We ran DFT-HSE06 on an added Ti atom (bonded to 6 O at 2.14 to 2.67 Å and 1 Si at 2.61 Å; at the interface) at Ti on Hf's site (charge -4; spin moment 2 μB; at the interface) in a stack of amorphous SiO2 with an amorphous HfO2 overlayer (remark: one small model of the interface; includes a wider rearrangement of the stack; atoms move off their sites) and found that its intrinsic-atomic-orbital (IAO) charge of Ti (ground state) is 0.99 e.